With HISS, we obtain for monoclinic Mn₃Ir₂Se₈ (C2/m, No. 12) (remark: not the ground state) a theoretical band gap of 0.00 eV.